{"compound": "interstitial hydrogen near the GeO2/Ge(111) heterointerface", "system": "on the a-GeO2 side, 5.8 Å from interface 1, bonds to O: 1 at charge +1, 1 at charge -1", "method": "r²SCAN", "remark": "one site in one model; a metastable level in HSE06; includes a wider rearrangement of the stack; the H stays a proton, with its electrons on the stack's own atoms; the same calculation in HSE06 missed its lab check", "transition level above valence band of Ge (0/-1) [eV]": 0.11}
{"compound": "amorphous InGaZnO_x (In/Ga/Zn molar ratio 2/1/3)", "system": "Zn atom (bonded to 5 O at 1.88 to 2.32 Å), pristine structure from quench run 6", "method": "r2SCAN with semicore states", "remark": "such values missed their lab check; a learned potential made the glass", "quadrupole coupling C_Q of ⁶⁷Zn [MHz]": -30.9}
{"compound": "acid hydrolysis of the In–P bond in the InP cluster model In(OH)2(H2O)-PH2 by aqueous H3O⁺", "system": "hydrolysis reaction, 3 additional explicit waters, etchant concentration 1 mol/L", "method": "ωB97M-V/SMD//B3LYP-D4", "remark": "this method missed its lab check; includes the metal's uptake of water; the metal may hold too few waters", "electronic energy of the first transition state relative to the separated reactants (3 H transfers) [kJ/mol]": -10.2, "electronic energy of the intermediate relative to the separated reactants (with the bond whole and no new group other than water on the metal) [kJ/mol]": -77.4, "electronic energy of the product complex relative to the separated reactants [kJ/mol]": -75.3}
{"compound": "aqueous cleavage of the Si-O bond of Si(NH2)2(OH)-OSiH3 (a cluster model of silicon oxynitride) by HO2⁻ (keeping its O-O bond)", "system": "with 3 extra explicit water molecules and 1 M etchant, via an associative route", "method": "ωB97M-V/SMD//B3LYP-D4", "remark": "this method missed its lab check", "Gibbs energy of the reactant complex relative to the separated reactants (25 °C) [kJ/mol]": 2.6, "Gibbs energy of the first transition state relative to the separated reactants (Si-O forms and H transfer, 25 °C) [kJ/mol]": 44.5, "Gibbs energy of the first intermediate relative to the separated reactants (adduct, 25 °C) [kJ/mol]": 11.7, "Gibbs energy of the second transition state relative to the separated reactants (H transfer, 25 °C) [kJ/mol]": 22.9, "Gibbs energy of the second intermediate relative to the separated reactants (adduct, 25 °C) [kJ/mol]": -6.0, "Gibbs energy of the third transition state relative to the separated reactants (Si-O forms, 25 °C) [kJ/mol]": 38.0}
{"compound": "w-AlN", "system": "vacant N site paired with Al-site Mg, charge -1, spin 1/2, about Cs symmetry, nucleus: N with 4 Al at 1.87 to 1.91 Å, 4.87 Å from the atom with the most spin, mean of 2 alike", "method": "DD-PBE0 on HSE06 geometries", "isotropic ¹⁴N hyperfine coupling a [MHz]": 21.6, "axial ¹⁴N hyperfine coupling b (A∥ = a + 2b) [MHz]": 1.88, "quadrupole coupling eQVzz/h of ¹⁴N [MHz]": -0.08, "net spin on the atom (in its Voronoi cell) [electrons]": 0.046}
{"compound": "amorphous HfO2 with 6.7 OH per nm²", "system": "N atom (in C6H19AlN3; bonded to H, 2 C and Al; donating an H bond to O) of reacted Al(NMe2)3 (turned into C6H19AlN3 (with H from the slab, on Hf and O)), coverage 0.84 per nm²", "method": "r2SCAN ΔSCF on r2SCAN+rVV10 geometries", "remark": "not checked against measurements; one small patch, and a learned potential made the glass; other products may be lower", "core-level N 1s binding-energy shift (relative to N bonded to 2 C and Al in gaseous Al(NMe2)3) [eV]": 1.86, "initial-state part of the N 1s shift (relative to N bonded to 2 C and Al in gaseous Al(NMe2)3) [eV]": 2.51, "final-state (screening) part of the N 1s shift (relative to N bonded to 2 C and Al in gaseous Al(NMe2)3) [eV]": -0.65}
{"compound": "additional H atom in a-Ti42C17N41", "system": "in one cell, at the most stable site, with nearby atoms N 1.02, C 2.06, N 2.11 Å away, without zero-point energy", "method": "RPBE on rescaled r2SCAN geometries", "remark": "not checked against measurements; a learned potential made the glass", "solution energy at the most stable site (per atom, from H2 gas) [eV]": -0.23}
{"compound": "dissociation of adsorbed N2H4 into 2 adsorbed NH2 on Ir(111) at a Cp precoverage of 1.9 nm⁻²", "system": "1.61 nm² surface supercell", "method": "rev-vdW-DF2", "remark": "the layer has a lower arrangement that the search missed", "N-N distance in the transition state (breaking bond) [Å]": 1.81, "magnitude of the transition state's imaginary frequency (rigid slab) [cm-1]": 382, "net Bader charge on the adsorbate in the transition state [e]": 0.02, "zero-point correction to the forward barrier [eV]": -0.08}